Computed values

| crystal | symmetry | system | expt. | method | remark | total (electronic + ionic) dielectric constant |
|---|---|---|---|---|---|---|
| Y3AlIn2O9 (yttrium aluminum indium oxide) | Cc | - | - | PBEsol | - | 12.9 |
| SrLaPSe | R3m | - | - | PBEsol | doubtful | 20.2 |
| LuZnPO | R-3m | - | - | PBEsol | doubtful | 18.8 |
| Au2Al2SSe3 | C2 | - | - | r²SCAN | - | 9.7 |
| LiNbO3-type MgTiO3 | - | +2% [11-20] uniaxial strain | unstrained MgTiO3 (R-3): static permittivity 17 (ceramic, at 1 MHz) | r²SCAN | - | 22.6 |
| LiCuTe (lithium copper telluride) | F-43m | - | - | PBEsol | doubtful | 12.8 |
| KNaLi2Be4P4 | C2/m | - | - | PBEsol | - | 14.5 |
| Ba3SiSe3SO | Cm | - | - | PBEsol | - | 13.2 |
| α-NaN3 | - | - | NaN3 (R-3m): static permittivity 6.4 | r2SCAN+D3(BJ) | - | 4.5 |
| CuNO3 | R-3c | - | - | PBEsol+U | - | 11.7 |
| BiSbGeO5 | Cm | +2.4% uniaxial strain along [001], other dimensions held | - | PBEsol | - | 40.6 |
| Cs4TeHI | I4mm | - | - | PBEsol | - | 9.8 |
| intermetallic MgZrIrIn | F-43m | -3% [110] uniaxial strain | - | PBEsol | doubtful | 36.4 |
| ordered Cs2S0.5Se0.5 | R-3m | - | - | PBEsol | - | 7.1 |
| ordered Sn0.2Si0.8C | I-4 | - | - | PBEsol | - | 11.4 |
| HgHfF6 | R-3 | - | - | r²SCAN | doubtful: it relaxed to a cell whose proportions differ from the given one's by over 8% | 8.6 |
| Ac2SeSBr2 | P-4m2 | biaxial ε∥ = +1.5%, (001) plane | - | r2SCAN+D3(BJ) | - | 12.5 |
| CsLiTiF6 | P312 | - | - | r²SCAN | - | 6.3 |
| Na3Ag2AuF6 | C2/m | +1.6% biaxial strain in the (001) plane | - | r²SCAN | - | 5.3 |
| SrCa2O3 (strontium calcium oxide) | P-3m1 | P = 12 GPa | - | PBEsol | - | 13.5 |
| Sr2AuO2Br | R-3m | with the lattice vectors of Ba2AuO2Br | - | PBEsol | - | 13.1 |
| Ba3MoO6 (barium molybdenum oxide) | C2/m | biaxial ε∥ = +2%, (010) plane | - | PBEsol | doubtful: two programs disagree under PBEsol | 43.0 |
| SrTiN2 (strontium titanium nitride) | I-42d | - | - | r2SCAN+D3(BJ)-ATM | - | 16.9 |
| Na3Br2Cl | Cmcm | - | - | r²SCAN | - | 6.1 |